DFT-PBEsol run on Ti2Rh3Cu (space group P-3m1), (10-10) surface, 7.4 Å film finished: work function Φ = 4.21 eV
SCAN+rVV10 run on intermetallic MoAl2 (space group Cmcm), (001) facet, slab thickness = 5.5 Å finished: work function Φ = 4.40 eV